DFT results

monoclinic (P21/c) Hf0.5Zr0.5O2 with La on 9.38% of the cation sites and V on 9.38% of the cation sites, stress-free, one quasi-random Hf13Zr13La3V3O64 cell
functional: r²SCAN+rVV10
effective coordination number (ECN) of La: 6.4
mean bond distance of La to its bonded neighbours: 2.353 Å
effective coordination number (ECN) of Hf: 6.3
mean bond distance of Hf to its bonded neighbours: 2.115 Å
effective coordination number (ECN) of Zr: 6.5
mean bond distance of Zr to its bonded neighbours: 2.138 Å

lanthanum and scandium co-doped monoclinic ZrO2 (P21/c) on 6.25% and 6.25% of cation sites respectively, with 3.12% of O sites vacant for charge compensation, zero pressure, one Zr28La2Sc2O62 SQS
functional: r²SCAN+rVV10
effective coordination number (ECN) of La: 7.0
mean bond distance of La to its bonded neighbours: 2.412 Å
effective coordination number (ECN) of Zr: 6.5
mean bond distance of Zr to its bonded neighbours: 2.138 Å
effective coordination number (ECN) of Sc: 5.7
mean bond distance of Sc to its bonded neighbours: 2.114 Å

P21/c HfO2 with 9.38% of the cations replaced by La and 9.38% by V, zero pressure, one Hf26La3V3O64 SQS
functional: r²SCAN+rVV10
effective coordination number (ECN) of La: 6.4
mean bond distance of La to its bonded neighbours: 2.349 Å
effective coordination number (ECN) of Hf: 6.4
mean bond distance of Hf to its bonded neighbours: 2.120 Å
effective coordination number (ECN) of V: 4.4
mean bond distance of V to its bonded neighbours: 1.813 Å

ZrO2:La,Sc (antipolar Pbca, La = 3.12% of cations, Sc = 3.12% of cations, compensating V_O = 1.56% of O sites), zero pressure, one Zr30LaScO63 SQS
functional: r²SCAN+rVV10
effective coordination number (ECN) of La: 6.3
mean bond distance of La to its bonded neighbours: 2.403 Å
effective coordination number (ECN) of Zr: 6.7
mean bond distance of Zr to its bonded neighbours: 2.146 Å
effective coordination number (ECN) of Sc: 6.7
mean bond distance of Sc to its bonded neighbours: 2.171 Å

rutile TiO2 with 1 Ti replaced by La and 1 interstitial lithium in a supercell of 16 formula units, lowest-energy configuration found, zero stress, space group P1
functional: r²SCAN+rVV10
remark: not checked against measurements; the rutile cell is partly reconstructed; the rutile cell can't hold a distortion that may lower it
ECN of La: 6.1
largest deviation of La from its ideal lattice site: 0.43 Å
largest deviation of O from its ideal lattice site: 0.55 Å
average Li–ligand bond length: 1.928 Å
shortest Li bond length: 1.847 Å
ECN of Li: 4.9